Simulation summary

At the DFT-r2SCAN level, a Ga atom (bonded to 4 O; 3.56 Å from the defect) at an O vacancy with one H 2.1 Å away (charge -1; as H on metal; the missing O was bonded to 1 In, 1 Ga and 1 Zn; the metals nearest to the vacant site are Zn at 1.5 Å, Ga at 1.6 Å, In at 2.4 Å, Ga at 3.1 Å and Zn at 3.3 Å) in In-Ga-Zn oxide (amorphous, 1:3:2 metal atomic ratio) (remark: such values missed their lab check; a learned potential made the glass; the structure isn't a minimum in HSE06; metals trap two of the electrons, and in HSE06 such forms are almost never as stable as charge +1) shows a ⁷¹Ga C_Q of -8.3 MHz and an EFG asymmetry parameter η of 0.32. According to r²SCAN with a full core hole, an O atom (neighbours Ga at 1.90 Å (which has 4 O), Zn at 2.02 Å (4 O), In at 2.10 Å (5 O), Zn at 2.41 Å (5 O); 2.47 Å from the defect) at an O vacancy (charge 0; the missing O was bonded to 1 In, 1 Ga and 2 Zn; nearest metals Zn at 1.6 Å, Zn at 1.7 Å, In at 2.2 Å, Ga at 2.4 Å and Zn at 2.8 Å) in In-Ga-Zn oxide (amorphous, 1:3:6 metal atomic ratio) (broadened by 1 eV, energy scale aligned to the experimental peak of ZnO) (remark: not checked against measurements; a learned potential made the glass) has an absolute height of the 1st of 2 peaks in the oxygen K-edge absorption spectrum of 0.89 Mb and a σ$_{peak}$ (O K-edge, 2nd of 2 peaks) of 0.73 Mb. At the HSE06 (partly with r²SCAN force constants) + T-matrix and Boltzmann transport level, a Ni$_{Al}$ center in wurtzite AlN (P6$_{3}$mc) (q = -2, S = 1/2, no electron-phonon scattering, orientational average) (remark: the same calculation in r2SCAN missed its lab check on dopants that give free carriers; the defect's scattering is probably a little low; leaves out scattering by the defect's spin or reorientation; rough, as an atom is too loosely held to be harmonic) shows a concentration of defects at which the phonon thermal conductivity at 300 K falls by 10% of 4.8e+18 cm⁻³ and a concentration of defects at which the phonon thermal conductivity at 300 K falls by 50% of 5.8e+19 cm⁻³. According to r²SCAN+rVV10, the etch step (*N)HfF3 + HF(g) + H2O(g) → *NH + HfF4(g) + H2O(g) (HF breaking the last Hf-N back bond, with H2O as the proton's relay; once the site has reacted with 2 HF; Hf in place of the reacting Si atom; the site also has a dative bond to *NH2) on (0001)-oriented β-Si$_{3}$N$_{4}$ covered by NH$_{2}$ and NH species at respective areal densities of 6.0 and 6.0 per nm² (simulation box with 1.50 nm² in-plane area) (remark: this method missed its lab check on barriers; a higher saddle may lie on the way) has an E$_{a}$ (from the adsorbed state) of 1.05 eV, a transition-state energy relative to the separated reactants of -0.53 eV, a reverse barrier from the adsorbed products of 1.71 eV and an effective activation energy E$_{a}$,eff (largest rise from any state to any subsequent state, desorption included) of 2.78 eV. At the LAK on r²SCAN geometries level, an O atom (bonded to 2 Ga and 1 Zn; 3.26 Å from the defect) at interstitial H (charge +1; as a hydroxyl; nearest metals Zn at 2.4 Å, Ga at 2.4 Å, Ga at 2.5 Å, Zn at 2.6 Å and Ga at 2.7 Å) in amorphous gallium-zinc oxide (2:1 Ga:Zn) (remark: such values missed their lab check; a learned potential made the glass) shows a ¹⁷O NMR quadrupolar coupling parameter C_Q of 5.59 MHz. According to ωB97M-V/SMD//B3LYP-D4, the aqueous reaction of water with the GeO$_{2}$ model cluster Ge(OH)$_{3}$-OGe(OH)$_{3}$ that breaks the Ge–O bond (+6 explicit H2O, pure H2O, associative) (remark: this method missed its lab check) has a gas-phase electronic component of the free-energy barrier at 25 °C of -61.1 kJ/mol, a continuum solvation contribution to ΔG‡ at 25 °C of 19.0 kJ/mol, a zero-point correction to the Gibbs free energy barrier at 25 °C of 18.6 kJ/mol, a thermal enthalpy term ΔH‡_therm of the Gibbs energy of activation at 25 °C of -9.3 kJ/mol and a −TΔS‡ at 25 °C of 73.1 kJ/mol. At the DFT-HSE06 level, the C$_{O}$-Ta$_{Zr}$ associate in monoclinic ZrO$_{2}$ (P2$_{1}$/c) (charge 0, spin 1/2, on the O site with 4 Zr at a mean 2.21 Å, about C1 symmetry, nucleus: O with 3 Zr at 2.15 to 2.30 Å and 1 Ta at 2.28 Å, 2.63 Å from the atom with the most spin) (remark: this charge is never the stable one) shows an oxygen-17 hyperfine interaction tensor eigenvalue closest to zero of -10.8 MHz, a ¹⁷O HFC principal value A$_{ii}$ (second largest in magnitude) of -10.9 MHz, a ¹⁷O HFC principal value A$_{ii}$ (greatest in magnitude) of -24.8 MHz and an A$_{iso}$^core(¹⁷O) of 3.48 MHz. At the PBEsol on r²SCAN geometries level, rhodium diffusion by exchange with a vacancy in tetragonal Al$_{3}$Ti (I4/mmm) (from substitutional Rh on the Al sublattice plus an Al vacancy, the most stable pair having Rh on an Ti site) (remark: not checked against measurements; the host rearranges differently round the pair and the lone vacancy) shows a vacancy–solute binding energy, positive for attraction of 0.55 eV. At the PBEsol on rescaled r²SCAN geometries level, N trapped at a vacancy of W in WSi2 (I4/mmm) (N next to 4 Si, including the vacancy's formation, N taken from N2 gas, removed W referred to the pure element) (remark: not checked against measurements; vacancy energies converge slowly with the cell's size in this crystal) shows a solution energy without ZPE correction of 3.58 eV and a solution energy E$_{sol}$ with r²SCAN ZPE of 3.60 eV. According to r²SCAN on HSE06 geometries, the La$_{Hf}$-H$_{i}$ associate in orthorhombic HfO$_{2}$ (Pca2$_{1}$) (charge +1, spin 1/2, about C1 symmetry, nucleus: O with 1 O at 2.07 Å and 4 Hf at 2.21 to 2.29 Å, 2.07 Å from the atom with the most spin) (remark: a lower, rearranged state exists; the electron may be partly the host's own; in a test radical the isotropic part was over 25% off the all-electron value) has an isotropic hyperfine parameter a for ¹⁷O of -84.4 MHz and an axial component of the ¹⁷O hyperfine tensor, (A∥ − A$_{iso}$)/2 of -62.3 MHz. According to TASK, interstitial H near the interface of orthorhombic Hf0.5Zr0.5O2(100) on amorphous Al2O3 (1.4 Å into the amorphous Al2O3 from interface 1, bonded to 1 O at charge +1, bonded to 1 Hf + 1 Zr at charge -1) (remark: one site in one model; shallow levels aren't counted; its depth differs with its charge) has a thermodynamically stable charge state at E$_{F}$ = E$_{VBM}$ of orthorhombic Hf$_{0.5}$Zr$_{0.5}$O$_{2}$ of 1 e and a lowest-energy charge state with the Fermi level at the conduction-band minimum of orthorhombic Hf$_{0.5}$Zr$_{0.5}$O$_{2}$ of -1 e. According to LAK on r²SCAN geometries, an In atom (bonded to 6 O; 3.02 Å from the defect) at an O vacancy holding two H (charge 0; as two H on metals; the missing O was bonded to 1 In and 2 Ga; nearest metals Ga at 1.9 Å, Ga at 2.0 Å, In at 2.5 Å, In at 3.1 Å and In at 3.3 Å) in amorphous In-Ga oxide (In:Ga = 2:1) (remark: such values missed their lab check, which had only other elements; a learned potential made the glass; the sign means little, as η is near 1) has a ¹¹⁵In C_Q of 213 MHz. At the r²SCAN+rVV10 level, a ferroelectric Pca2_1 ZrO$_{2}$(001) film sandwiched between N-terminated ZrN(111) electrodes under short-circuit conditions (8 cation planes thick, rock-salt ZrN strained to fit the film, single domain, polarization counted from cubic fluorite, planes counted from the interface that the polarization points away from) (remark: not checked against measurements; the electrode is strained by up to 6.2%; an electrode reconstructed; an interface reacted) shows a N(E$_{F}$) in cation plane 7 of 0.00046 per eV per cation and a N(E$_{F}$) in cation plane 8 of 0.011 per eV per cation. At the harmonic transition-state theory on optB88-vdW//rev-vdW-DF2 level, the bond-breaking step MoOCl$_{4}$* → MoCl$_{4}$* + oxygen adatom on molybdenum (321) with a preadsorbed CH$_{3}$ density of 7.2 nm⁻² (slab area 1.11 × 10⁻¹⁴ cm² per cell) (remark: the same calculation in rev-vdW-DF2 missed its lab check on clean surfaces' barriers; the layer rearranges into a higher form than its reference, and a lower one may exist; the barrier may be too high, as the path starts above the reactants' lowest state; the search may have missed a lower arrangement of the layer; may be too fast, as any rise to the separated fragments isn't counted) shows a log10(k$_{1}$/s⁻¹), forward step, T = 200 °C of -1.9, a log10(k$_{1}$/s⁻¹), forward step, T = 300 °C of 0.9 and a log10(k$_{1}$/s⁻¹), forward step, T = 400 °C of 2.8. At the RPBE//rev-vdW-DF2 level, the fragmentation of adsorbed SiHCl$_{3}$ into adsorbed SiCl$_{3}$ and one hydrogen adatom on the Si-terminated (111) face of C54 TiSi$_{2}$ precovered with chlorine at an areal density of 10.3 atoms/nm² (slab area 1.36 × 10⁻¹⁴ cm² per cell) (remark: the layer has a lower arrangement that the search missed; the barrier may be too high, as the path starts above the reactants' lowest state; the surface itself rearranges; counts from the reactant's rearranged layer; the top may be too high, as its layer is in a higher form than the reactant's; may include a further rebuilding of the surface; a lower path, on which other bonds change too, may exist; the clean surface's value is doubtful) shows a ΔE$_{TS}$ relative to the clean surface (gas-phase reference for both) of 1.58 eV. According to rev-vdW-DF2, the band of the C-C stretch of CH3 bonded to C (the highest in wavenumber of 3 such; 3 modes per cell) at the reacting site after the step Si-H* + Hf(NEt2)4 → Si-Hf(NEt2)3* + HNEt2 on H-passivated Si(100)-2×1 surface made up of H–Si–Si–H dimers (computational cell 1.2 nm² in area) (remark: the product may have lower forms) has a harmonic vibrational frequency (intensity-weighted average) of 1022 cm-1.